Calculated properties

Crystal, Symmetry, Case, Theory, Remark, Result
Ga1 Sb1 Se3, -, sheet, PBEsol, -, calculated Eg 0.39 eV
CuGaTe2 (copper gallium ditelluride), "R3m, rhombohedral", at the lattice parameters of CuAlTe2, PBEsol, -, average nearest-neighbor distance ⟨dNN⟩ 2.548 Å; ⟨d⟩ from the Ga site to its 4 NNs 2.681 Å
titanium vanadium oxide (Ti3VO8), "P2/m, monoclinic", -, PBE, -, net spin moment 0.08 Bohr magnetons per atom
Bi2 Cl1 I1 Se2, "Pmn2_1, orthorhombic", -, PBE+D3(BJ), -, heat of formation -0.64 eV per atom
barium strontium chromium oxide (BaSr2Cr2O6), "I4/mmm, tetragonal", -, PBE+U, -, net spin moment 0.55 Bohr magnetons per atom
ZnSiO3 (zinc metasilicate), "R32, rhombohedral", "biaxial ε∥ = -1%, (0001) plane", PBEsol, -, strain energy 3.187 meV per atom; mean biaxial stress (tension positive) -5.377 GPa
titanium vanadium oxide (TiVO4), "Pmn2_1, orthorhombic", -, PBE, -, average volume per atom 10.4 Å^3/atom
perovskite RbMnF3, Pm-3m, -4.5% biaxial strain in the (001) plane, BLYP+U, -, largest on-site spin moment 4.609 μ_B
Au8O3S, P-42m, -, PBEsol, -, directional harmonic mean hole mass ⟨1/mh*⟩⁻¹ 0.249 m0
tin silicide (Sn3Si), "P-4m2, tetragonal", uniaxial strain ∥ [110]: -0.8%, PET-OMAD-S (machine-learned potential), -, strain energy 0.221 meV per atom; applied uniaxial stress (σ > 0 for tension) -0.297 GPa
intermetallic AuScZn2, "Fm-3m, cubic", -, PBEsol, -, D_calc 9.825 g/cm^3; average nearest-neighbor distance ⟨dNN⟩ 2.735 Å; lattice parameter a 6.316 Å; ⟨d⟩ from the Sc site to its 8 NNs 2.735 Å
Nb2CN, R-3m, -, PBE, -, lowest zone-centre optic mode frequency (negative when imaginary) 163.0 cm^-1
intermetallic Pd2Ni3, "Immm, orthorhombic", ferromagnetic (110) sheets with alternating magnetization, LDA, -, largest on-site spin moment 0.449 μ_B
magnesium zinc telluride (MgZn2Te3), "P-4m2, tetragonal", "+6.75% shear, axes [100] and [001]", PET-MAD-S 1.6 (machine-learned potential), -, strain energy 10.88 meV per atom; shearing stress 1.700 GPa
Mg2 O6 Si1 Sn1, "Cm, monoclinic", at the lattice parameters of Mg2SiGeO6, vdW-DF-cx, doubtful, directional harmonic mean hole mass ⟨1/mh*⟩⁻¹ 4.243 m0
chalcopyrite beryllium silicon nitride, -, -, mBJ, doubtful, directional harmonic mean hole mass ⟨1/mh*⟩⁻¹ 0.738 m0